At the r²SCAN+rVV10 level, Fe5Ga3 in Cmmm, No. 65 shows a maximum local moment m_max of 2.76 μ_B, a net magnetization of 1.51 T, an abs((N_↑ − N_↓)/(N_↑ + N_↓)) at EF of 13 % and an energy advantage of parallel spin alignment over the best alternative arrangement of 73 meV per magnetic atom.
According to GGA-PBEsol, the (211) surface of Nb3Sb in Pm-3n has an electron work function of 3.90 eV.